Crystal; Symmetry; System; Theory; Remark; Result
interstitial O in amorphous In-Ga-Zn oxide (In:Ga:Zn = 1:4:1); -; at a site where it rests at charge 0 as a peroxide ion, with O bonded to Ga at 1.92 Å, Ga at 1.95 Å, and O bonded to Zn at 2.07 Å, In at 2.25 Å, Fermi level at the conduction band minimum, against ½O2; HISS; "a learned potential made the glass; not checked against measurements, and a related check on crystals missed; a single hole may be bound too weakly; one site in one model"; energy of formation for charge state -1 -1.17 eV
TiRe; Pm-3m, No. 221; no grain boundaries, completely diffuse surface scattering, orientation average; r2SCAN + a Boltzmann size-effect model; "not checked against measurements; its bulk resistivity comes from a calculation that missed its lab check"; "resistivity of a 5 nm wide square wire at 295 K 19.0 uOhm cm; resistivity of a 10 nm wide square wire at 295 K 12.7 uOhm cm; resistivity of a 20 nm wide square wire at 295 K 9.55 uOhm cm; resistivity of a 50 nm wide square wire at 295 K 7.68 uOhm cm"